At the r2SCAN meta-GGA level, GaHfF₇ (P2₁/c) shows an E_form of -3.55 eV/atom.

At the r2SCAN meta-GGA level, Y2Cr3Sn5 (Pmma) shows an E_form of -0.36 eV/atom.

At the r2SCAN meta-GGA level, ScNi₂Al₂Si (P3m1) shows an E_form of -0.60 eV/atom.

At the r2SCAN+rVV10 level, Cu3SF (P212121) shows an E_form of -0.62 eV/atom.